First-principles data

Ca₂Nd₂FeNb₃O₁₄ (space group P2/c), copper at an interstitial site (Cuᵢ) / r2SCAN+U (remark: 4f moments left out) / binding energy of an extra copper atom to the host lattice: -2.24 eV / volume change on inserting one Cu atom: 12.5 Å3 / change in total magnetic moment of the cell on adding one Cu atom: 1 μB
CaPdSn (space group Pnma), hydrogen at an interstitial site (Hᵢ) / r2SCAN meta-GGA / binding energy of an extra hydrogen atom to the host lattice: 0.07 eV / volume change on inserting one H atom: 2.1 Å3 / change in total magnetic moment of the cell on adding one H atom: 0.00 μB
Ti₄MoC₅ (space group P6₃/mmc), temperature: 300, doping: 20 / r2SCAN meta-GGA / N_v*K* for electrons (n = 10²⁰ cm⁻³, T = 300 K): 14.0 / p-type N_v*K* at 300 K and a carrier density of 10²⁰ cm⁻³: 0.2 / two-signed S(300 K): 0.0 μV K⁻¹
(001)-oriented RbMg₄As₂P surface (space group P4/mmm) / the study of adsorption in HSE06 (starting from r2SCAN+rVV10's structures) / energy of adsorption of CO from the Heyd–Scuseria–Ernzerhof (HSE06) functional: -0.12 eV
Pt₄Ag (space group I4/m) / r2SCAN meta-GGA / formation energy per atom: 0.0 eV atom⁻¹
(100)-oriented MgScAlO₄ surface (space group C2/m) / r2SCAN+rVV10 / semilocal ionization energy: 7.04 eV / electron affinity χ from a semilocal functional: 2.00 eV
TbNiGa₄ (space group Cmcm), nitrogen at an interstitial site (Nᵢ) / r2SCAN meta-GGA (remark: 4f moments left out) / binding energy of an extra nitrogen atom to the host lattice: -0.21 eV / volume change on inserting one N atom: 12.9 Å3 / change in total magnetic moment of the cell on adding one N atom: 0.00 μB
SmPtAs (space group P63/mmc), (10-14) surface / the study of adsorption in HSE06 (starting from r2SCAN's structures) / ΔE_H* (HSE06): -0.95 eV / ΔE_S* (HSE06): -1.955 eV / ΔΔE_ads(H − S) from HSE06 hybrid DFT: 1.00 eV
CaSn3Te4 (space group Pm-3m) / optB86b-vdW / net spin moment: 0.0 μB/atom
HgGa₄P₄Se (space group R3m), silver-for-mercury substitution (Ag_Hg) / a hydrogen-like model (on r2SCAN's band mass) (remark: a hydrogen-like estimate) / acceptor ionisation energy (E_A − E_V): 0.05 eV / depth ΔE of the deepest defect level from the closer of E_c and E_v: 0.05 eV
Ag₂VO₂(AsO₄) (space group P-1), (100) slab / r2SCAN meta-GGA / surface energy σ: 0.5 J m-2
Hg₂CdO₂(SeO₄) (space group P-1) / r2SCAN+rVV10 / modulus of rigidity: 17 GPa / elastic modulus (E): 47 GPa
YMn2GeSi (space group I4mm) / r2SCAN meta-GGA / cell volume per atom: 17 Å3/atom
Fe₂Ni₈Ge (space group C2/m) / r2SCAN meta-GGA / modulus of rigidity: 82 GPa / elastic modulus (E): 218 GPa
Sr₃Pd₄P₄ (space group Pmmm) / r2SCAN meta-GGA / modulus of rigidity: 46 GPa / elastic modulus (E): 119 GPa
Pd₁₂PtCu₆ (space group R-3) / r2SCAN meta-GGA / bulk modulus K: 182 GPa